First-principles data

* CrHfCN [Imma, no. 74]: HSE12s (remark: doubtful: it includes the strain energy of another functional's geometry) relative energy E_rel (reference: I-4m2 ordering) -9.766 meV atom⁻¹
* In2Ga2BAs5 [Imm2, no. 44], ordered Imm2 structure with 60% unlike-atom pairs: PET-OMAD-S+D3(BJ) (machine-learned potential) relative energy E_rel (reference: I-4m2 ordering) -3.273 meV atom⁻¹
* InGa2Al2P5 [Imm2, no. 44]: HSE06 relative energy E_rel (reference: I-4m2 ordering) -1.384 meV atom⁻¹
* RbNaCdTe2 [P2/m, no. 10]: MACE-MPA-0 (machine-learned potential) relative energy E_rel (reference: I-4m2 ordering) -14.92 meV atom⁻¹